When orthorhombic antipolar Hf0.5Zr0.5O2 (space group No. 61, Pbca) containing aluminum on 12.5% and tantalum on 12.5% of its cation sites (zero pressure, one Hf12Zr12Al4Ta4O64 SQS) is calculated with HSE06 on r2SCAN+rVV10 geometries (remark: not checked against measurements), the energy referenced to the polar Pca21 structure is 37.3 meV per formula unit. When a shorted MIM structure with iridium-terminated IrAl(001) plates and a (001)-oriented P4mm PbTiO3 insulator (monodomain ferroelectric of 17 cation planes with PbO terminations, CsCl-type IrAl epitaxially strained to it, atomically sharp interfaces) is calculated with PBEsol on r2SCAN+rVV10 geometries (remark: the same calculation in r2SCAN+rVV10 missed its lab check; the electrode is strained by up to 8.3%; sensitive to the k-mesh; includes any change in the interface's bonding), the switching-induced shift of the electron injection barrier (P away from minus toward the electrode) is 0.04 eV. When germanium (space group Fd-3m) substitutionally doped with phosphorus to 6.8×10²⁰ atoms/cm³ (1.56 atomic percent) (periodic charge-neutral doping, pristine r2SCAN lattice constants, SOC not included, using the L-valley conduction band edge) is calculated with r2SCAN meta-GGA (remark: not checked against measurements; the sampled k-points may miss some valleys), the E_F − E_C is 0.380 eV. When the reaction SiH3CH3(g) → SiH2CH3* + H* (dissociative adsorption; SiH2CH3 goes to the C atom and H to the Si atom) at an atom of a step's edge and the lower terrace's nearest (bare Si and bare C) on 4H-SiC(000-1) with single-bilayer steps and hydrogen passivation everywhere but the reaction site (in-plane supercell area 2.62 nm²) is calculated with r2SCAN+rVV10 (remark: this method missed its lab check on barriers; a barrierless path may exist; a lower path may exist; the saddle may be that of another motion), the barrier height referenced to the adsorbed state is 0.01 eV, the E_TS relative to separated reactants is -0.58 eV, the barrier for the reverse reaction is 2.08 eV and the E_a,overall (largest energy increase from any state to a later one) is 0.01 eV. When the aqueous conversion of [In(NH2OH)(OH)(H2O)4]²⁺ (octahedral, singlet, ligand bound by 1 O on N, protonated at amine N) to [In(NH2OH)(OH)(H2O)4]²⁺ (octahedral, singlet, ligand bound by 1 amine N, protonated at O on N) (ligand, in any protonation state: hydroxylamine) is calculated with LC-ωPBE-D3(BJ)/SMD//B3LYP-D4 with no outer waters (remark: not checked against measurements), the ΔG° at 25 °C is 9.8 kJ mol⁻¹. When randomly placed interstitial H atoms in Ti (P63/mmc) (12.0 per 100 lattice sites) is calculated with DFT (PBEsol), the density of states at the Fermi level is 1.2 states/(eV atom). We ran PBE0-D3(BJ)//ωB97X-D3(BJ) on the gas-phase dissociative ionization e⁻ + FeH2(CO)4 → FeH(CO)4⁺ + H + 2 e⁻ (remark: not checked against measurements) and found that its 0 K thermochemical limit for the reaction is 10.71 eV. When the gas-phase dissociative electron attachment e⁻ + S(OH)(OiPr) → S(OH) + OiPr⁻ is calculated with r2SCAN-D4//ωB97X-D3(BJ) (remark: not checked against measurements), the 0 K thermochemical limit for the reaction is 0.96 eV. When an isolated system of one neutral iron atom and one neutral gold atom (lowest-lying state found, unrestricted orbitals) is calculated with scalar-relativistic r2SCAN, the number of excess majority-spin electrons at a distance of 1.4 Å is 3, the number of excess majority-spin electrons at a distance of 1.5 Å is 5, the number of excess majority-spin electrons at a distance of 1.6 Å is 5, the number of excess majority-spin electrons at a distance of 1.8 Å is 5, the number of excess majority-spin electrons at a distance of 2 Å is 5 and the number of excess majority-spin electrons at a distance of 2.2 Å is 5. When a B-for-O substitution in ordered Hf0.5Zr0.5O2 (P-1) (ordered alloy, Wyckoff position 2i with 1 Hf, 2 Zr and 1 O neighbors at an average distance of 2.20 Å) is calculated with HSE06 hybrid DFT (remark: the host's gap may be too narrow), the (1+/3+) transition level above the valence band is 3.69 eV, the (1+/3+) transition level below the conduction band is 1.76 eV, the (1-/1+) transition level above the valence band is 4.56 eV, the (1-/1+) transition level below the conduction band is 0.89 eV, the (3-/1-) transition level above the valence band is 4.72 eV and the (3-/1-) transition level below the conduction band is 0.73 eV. When a defect pair of an Al vacancy and a F-for-O substitution in corundum (aluminum(III) oxide) (charge -1, spin 1/2, about C1 symmetry, nucleus: F with 3 Al at 1.84 to 2.05 Å, part of the defect, 3.1 Å from the atom with the most spin) is calculated with HSE06 hybrid DFT, the Voronoi spin population of the atom is 0.001 electrons and the atomic p spin population ρ_p (PAW sphere) is 0.001 electrons. When a Cd-for-In substitution in bixbyite diindium trioxide (Ia-3) (charge-state-specific ground-state geometry) is calculated with DD-r2SCAN (remark: the supercell may bias an open shell's anisotropy; not checked against measurements), the minimum principal component of the elastic dipole tensor for q = 0 (positive = expansive) is 1.1 eV, the P_2 (q = 0), elastic dipole tensor eigenvalue with P_1 ≤ P_2 ≤ P_3 (positive for expansion) is 3.4 eV and the largest principal value of the elastic dipole tensor in charge state 0 (positive for lattice expansion) is 4.3 eV. When the third transition state in the aqueous cleavage of the B-O bond of B(OH)2-OSi(OH)3 (a cluster model of borosilicate glass) by acid hydrolysis with H3O⁺ (1 further explicit water, etchant at 1 mol/L, associative path; at this point: B-O breaks and H transfer) is calculated with B3LYP-D4/C-PCM, the length of the B–O bond to the leaving group is 1.796 angstrom and the imaginary frequency magnitude is 383 cm⁻¹. We ran r2SCAN ΔSCF on an O atom (neighbours Ga at 1.88 Å (which has 4 O), Ga at 1.91 Å (4 O), In at 2.19 Å (5 O), In at 2.55 Å (6 O); 2.25 Å from the defect) at an O vacancy (charge +2; the missing O was bonded to 4 In and 1 Ga; nearest metals Ga at 2.2 Å, In at 2.2 Å, In at 2.4 Å, In at 2.5 Å and In at 2.6 Å) in amorphous oxide of In and Ga in the atomic ratio 3:1 (remark: not checked against measurements; a learned potential made the glass; includes a lasting rearrangement of the glass; without the cell's charged background, about 0.2 eV higher per unit of positive charge) and found that its O 1s XPS binding energy shift vs. the mean over O atoms in the defect-free film is 1.10 eV. We ran r2SCAN+rVV10 on a Si dangling bond (backed by two Ge and one O) near the interface of HfO2/SiO2 on Si0.75Ge0.25(001) strained to Si (0.4 Å into the Si0.75Ge0.25 from interface 4, the lower (001) face of Si0.75Ge0.25 against SiO2, total charge 0, reaction: among the atoms of Si-H + HCl, a step that breaks Si-H, O-H and Hf-Cl and forms Si-Cl and H-H) (remark: one path at one site in one model; a more direct path may be much lower; not checked against measurements) and found that its activation barrier in the forward direction is 2.06 eV. When a defect pair of a H interstitial defect and a lattice vacancy in germanium (spin state with total moment 1 μB for defect charge 0 and 0 μB for defect charge -1) is calculated with HSE06 hybrid DFT (remark: the spin is unsure; other motions may carry the capture; such barriers missed their lab check, and real ones can be far lower), the E_b (Marcus), electron capture, q = 0 is 0.53 eV.